Calculated properties

Bi1 Sb1 Se3 in R3m was studied in PBEsol+D3(BJ), where its V/N equals 26.6 A^3/atom.

A neutral vacancy on the Te sublattice in S1 Te1 Zn2 in R3m (28-atom supercell, referenced to the pure elements) was studied in SCAN (remark: doubtful: it includes the strain energy of another functional's geometry), where its formation enthalpy equals 2.02 eV.

Within MACE-MPA-0+D3(BJ) (machine-learned potential), Bi substituting for Zn in MgZnO2 in P4/mmm (under +3% of biaxial strain in the (001) plane, 1 in 8) is found to have a substitutional energy of 3.47 eV.

The (11-20) surface of Al1 Zn1 in R-3m (slab thickness = 8.6 Å) was studied in WC, where its workfunction equals 3.79 eV.

The (101) surface of Mn2B in I4/mcm (8.0 Å film) was studied in BLYP (remark: doubtful: it includes the strain energy of another functional's geometry), where its specific surface energy equals 2.88 J/m².

The (0001) surface of rhombohedral Bi in R-3m (slab thickness = 15.5 Å) was studied in GGA-PBEsol, where its workfunction equals 4.12 eV. In the lab, Bi (rhombohedral, R-3m) shows a work function of 4.34 eV.

The (100) surface of O4 Si1 Ti1 in Cmmm (slab thickness = 6.3 Å) was studied in GGA-PBEsol, where its ionization potential equals 7.85 eV.

Within PBE+D3(BJ), a 2D sheet of Mo1 S2 Se2 W1 in Cm (3-layer slab) (remark: doubtful) is found to have an ionization potential of 4.94 eV.

A neutral Nb vacancy in Ta2NbC3 in Immm (30-atom cell, from the pure elements) was studied in GGA-PBE, where its formation enthalpy equals 3.77 eV.

Within HSEsol, the (110) surface of zinc blende AlAs in F-43m (slab thickness = 10.0 Å) is found to have an ionization potential of 5.85 eV. Experimentally, AlAs (F-43m) has an ionisation energy of 6 eV.

Within GGA-PBEsol, the (010) surface of O4 Si1 Sn1 in P21212 (slab thickness = 7.4 Å) is found to have a CBM depth below vacuum of 5.39 eV.

The (110) surface of Al1 Co2 Cu2 in Imm2 (slab thickness = 6.2 Å) was studied in DFT-LDA, where its calculated bandgap equals 0.00 eV.

Within r2SCAN meta-GGA, Sn2PbSiGe4 in Pm is found to have a ΔH_f of 0.15 eV per atom.

A sheet of BP in P63/mmc (2 layers) was studied in GGA-PBEsol, where its ionization potential equals 5.22 eV.

Within r2SCAN meta-GGA, O at the N position (next to 3 Hf and 3 Zr) in Hf1 N3 Zr2 in P-3m1 (1 of 12 replaced) is found to have a DOS within ~0.4 eV of E_F of 0.302 states/eV per atom.

Within GGA-PBE, Ge3 Si5 W4 in Cm is found to have a DOS within ~0.4 eV of E_F of 0.176 states/eV per atom.

The (11-20) surface of InGaPAs in P3m1 (6.1 Å film) was studied in GGA-PBE (remark: doubtful: it includes the strain energy of another functional's geometry), where its specific surface energy equals 0.44 J/m².

WMoSi4 in C2/m was studied in GGA-PBE, where its DOS within ~0.4 eV of E_F equals 0.124 states/eV per atom.

Within RPBE, the (100) surface of Ag2 Se1 in Cmcm (slab thickness = 9.0 Å) is found to have a calculated minimum direct energy gap of 0.870 eV. In experiments on bulk Ag2 Se1 (orthorhombic, P212121), the band gap is 0.15 eV.

Within GGA-PBE, the (100) surface of Ge1 O4 Si1 in Cmmm (slab thickness = 15.3 Å) is found to have a CBM depth below vacuum of 5.39 eV.

Ge1 Ru4 Si1 in Pmn21 was studied in GGA-PBEsol, where its V/N equals 13.2 A^3/atom.

Within PET-OMat-S+D3(BJ) (machine-learned potential), a Cl substitutional in trigonal Se in P3221 (1 of 27 replaced) is found to have a substitutional energy of -0.23 eV.

Within GGA-PBE, a 2D sheet of As4 I4 Ir1 Rh3 (remark: doubtful) is found to have a DOS within ~0.4 eV of E_F of 0.598 states/eV per atom.

Within HSE06 hybrid DFT, CsRbSnCl6 in F-43m is found to have a calculated bandgap of 3.95 eV.

Within GGA-PBE, the (110) surface of C1 N1 V2 in P4/mmm (slab thickness = 4.1 Å) is found to have a DOS within ~0.2 eV of E_F of 1.033 states/eV per atom.

Within DFT-LDA, a (11-20)-oriented film of Ga1 Sb1 (approximately 8 Å thick, with As on the outermost Sb sites) is found to have a CBM depth below vacuum of 4.10 eV.

Within optB88-vdW, In4 S1 Se3 in P3m1 is found to have a calculated largest energy gap near the Fermi level of 0.324 eV and a calculated HOMO-LUMO gap of 0.324 eV.

The (001) surface of diamond-cubic Ge in Fd-3m (5.7 Å film, hydrogen-capped) was studied in r2SCAN meta-GGA, where its excess energy per unit surface area vs. the bulk and free H2 molecules equals 0.624 J/m².

A neutral vacancy on the Hf sublattice in Hf1 O4 Ti1 in Pmc21 (24-atom supercell, referenced to the pure elements) was studied in GGA-PBEsol, where its formation enthalpy equals 14.85 eV.

The (0001) surface of Ga2 Li3 in R-3m (slab thickness = 9.2 Å) was studied in DFT-LDA (remark: doubtful: it includes the strain energy of another functional's geometry), where its specific surface energy equals 2.09 J/m².

Within GGA-PBEsol, TaC in P63mc is found to have a unit-cell parameter a of 3.399 Å, a cell parameter along the c axis of 10.98 Å, a theoretical density of 11.67 g/cm³, an average nearest-neighbour interatomic distance of 2.064 Å and a minimum interatomic distance of 2.055 Å. In the lab, TaC (Fm-3m) shows a density of 14.48 g/cm³ (theoretical density).

As1 Fe2 S2 Sb1 in Pc was studied in GGA-PBE, where its electron effective mass m* equals 0.98 mₑ.